| Crystal | Space group | System | Theory | Remark | Substitution energy [eV] |
|---|---|---|---|---|---|
| Ta3Ru | Fm-3m | Ag substituting for Ru, 1 in 8 | r²SCAN+rVV10 | doubtful | 2.63 |
| NbAu2 | P6/mmm | Sn-on-Au substitution (Sn_Au), on 1 of 18 sublattice sites | HSE06 | doubtful | 0.92 |